PBE+D3(BJ) predicts that Ag4FCl3 (P4/mmm) (+1% biaxial strain in the (110) plane) has an electron effective mass of 0.29 m₀.